compound & space group & system & theory & remark & result & measured \\
\hline
MgCd3Zn2O6 & R3 & Ca substituting for Mg, 1 in 4 & DFT-HSE06 & - & substitution energy -0.6 eV & - \\
Rb6BiAsS8 & P-43m, No. 215 & - & DFT-r2SCAN & - & electron effective mass m* 0.91 m_e & - \\
AuIn & P2_1/m, No. 11 & neutral vacant Au site (Va_Au), 24-atom host supercell & DFT-r2SCAN & - & average displacement of first-nearest-neighbor atoms away from the defect site -0.080 angstrom; maximum change in position of a host atom 0.186 angstrom & - \\
CuAu-type NbIr & - & Lu-on-Nb substitution (Lu_Nb), substituted fraction x = 1/16 & DFT-r2SCAN & doubtful & substitution energy 0.1 eV & - \\
CoGeTe & Pbca, No. 61 & (001) surface, 16.5 Å slab & DFT-HSE06 & - & calculated minimum direct band gap 0.939 eV & bulk CoGeTe (orthorhombic, Pbca): band gap = 0.6 eV (approximate) \\
Ga3PAs2 & Cc, No. 9 & (010) surface, 5.9 Å slab & DFT-r2SCAN & - & E_vac − E_CBM 4.8 eV & - \\
Ti6AuGa5 & Immm, No. 71 & - & DFT-r2SCAN & - & heat of formation -0.5 eV/atom & - \\
GaAl7As4Sb4 & R3 & neutral Al-on-Sb antisite (next to 4 Al), 32-atom cell, from the pure elements & DFT-r2SCAN & - & ΔEf 2.2 eV & - \\
V2CrCo & P4/mmm, No. 123 & (110) surface, 6.1 Å slab & N12 & - & net spin moment 0.1 μB per atom & - \\
ZrCu3 & P63/mmc & (0001) surface, 10.4 Å film & DFT-PBEsol & - & near-Fermi-level density of states (DOS, window half-width ≈ 0.2 eV) 0.773 states/eV per atom & - \\
Cd5S3Te2 & Imm2, No. 44 & (100) surface, 6.5 Å slab & DFT (LDA) & - & calculated energy gap 1.6 eV & CdS0.6Te0.4 (alloy): optical gap = 1.54 eV (film, direct allowed transition, Tauc plot) \\
Co5Pd2Ni & R3m & - & EAM (force field) & - & second-order elastic constant C44 52.09 GPa; Poisson's ratio (Hill) 0.346 & - \\